## Ag5Pt [Pmmm]
EAM (force field) results
G_VRH: 37.03 GPa
VRH-averaged elastic modulus E: 100.4 GPa
isotropic Poisson ratio (VRH): 0.356
aggregate compressional wave velocity V_P: 3.643 km/s
shear sound speed (polycrystalline): 1.724 km/s
Debye temperature from elastic wave velocities: 227.7 K